First-principles data

[PBE+D3(BJ)] ordered In0.5Ga0.5Se, ultrathin sheet (remark: doubtful): EA = 4.32 eV
[HSE06@PBE] TaNbSe2S2I4, sheet, +0.75% uniaxial strain in its plane, at right angles to a shortest lattice vector: EA = 3.22 eV
[PBE] ordered SnS0.5Se0.5, ultrathin sheet: EA = 3.25 eV
[PW91] GaS, ultrathin sheet, uniaxial strain of +1.6% parallel to the shortest primitive vector: EA = 4.22 eV
[PW91] InBiSTe2, ultrathin sheet (remark: doubtful): EA = 5.38 eV
[HSE06] SnSSe, ultrathin sheet (remark: doubtful): EA = 5.28 eV
[HSE06] Cs2O, ultrathin sheet: EA = 0.86 eV
[HSE06] HfS2, sheet: EA = 4.86 eV
[r2SCAN] MnBi2S4, ultrathin sheet: EA = 4.68 eV
[WC] ordered Hf0.8Zr0.2S2, ultrathin sheet: EA = 5.21 eV
[WC] CaH4ZnO4, ultrathin sheet, -1% equibiaxial in-plane strain: EA = 1.41 eV
[PBEsol] Cd3Pb2SiCl18, ultrathin sheet, using the Zn3Pb2SiCl18 cell parameters: EA = 6.01 eV
[PBEsol+SOC] HfSnS4, ultrathin sheet: EA = 6.27 eV
[r2SCAN] MoSSe, ultrathin sheet (remark: doubtful): EA = 4.59 eV
[HSE06@PBE] BiSb3Se6, sheet: EA = 4.68 eV
[PBEsol] ordered Sn0.5Ge0.5S0.5Se0.5, ultrathin sheet, +1% equibiaxial in-plane strain (remark: doubtful): EA = 3.91 eV
[PBE] GeSSe, ultrathin sheet, -0.8% equibiaxial in-plane strain (remark: doubtful): EA = 5.61 eV
[RPBE] In2SbBr, ultrathin sheet: EA = 3.35 eV
[PBEsol] SnPt4Se10, ultrathin sheet, +2% equibiaxial in-plane strain: EA = 4.49 eV
[LDA] Bi2Se2Te, ultrathin sheet: EA = 5.00 eV
[MS2] GeC, ultrathin sheet, +1.6% uniaxial strain along the shortest lattice vector, other dimensions fixed: EA = 2.70 eV
[r2SCAN] SnAsSe3, sheet, +4.8% uniaxial strain in its plane, at right angles to a shortest lattice vector: EA = 4.56 eV
[r2SCAN] Ge3S2Se4, ultrathin sheet (remark: doubtful): EA = 5.74 eV
[HSE03] Sb2Te3, sheet: EA = 4.15 eV
[LDA] ZrSnS4, sheet: EA = 6.57 eV
[LDA] SnPtSe4, ultrathin sheet: EA = 4.88 eV
[HSE06@PBE] BiInSeTe2, ultrathin sheet (remark: doubtful): EA = 4.63 eV
[r2SCAN+D3(BJ)] SbP, ultrathin sheet, +4.5% equibiaxial in-plane strain (remark: doubtful): EA = 4.33 eV
[HSE06@PBE] CsF, ultrathin sheet: EA = 0.66 eV
[HSE06@PBE] WSeTe, sheet, +0.5% uniaxial strain along a shortest lattice vector: EA = 3.08 eV
[PBEsol+D3(BJ)-ATM+SOC] ordered AlSe0.5S0.5, ultrathin sheet (remark: doubtful): EA = 4.12 eV
[optB88-vdW] ordered WS1.5Se0.5, ultrathin sheet, +0.5% in-plane uniaxial strain perpendicular to the shortest lattice vector (remark: doubtful): EA = 3.68 eV